Computed values

Crystal  Case  Theory  Remark  Mean bond distance of the stretching bonds [Å]
amorphous SiO2 with 4.1 OH per nm²  band of the Si-O stretch of OH bonded to Si (mixed with the bend of OH bonded to Si; motion of the slab's own bonds; the higher in wavenumber of 2 such; 2 modes per cell) at the reacting site before the step O-H* + (O)2MoCl3* → (O)3MoCl2* + HCl (earlier: MoCl5 binds at O-H and loses Cl as HCl, then the grafted group loses Cl as HCl to another O-H), 1.5 nm² cell  rev-vdW-DF2  one small patch, and a learned potential made the glass  1.643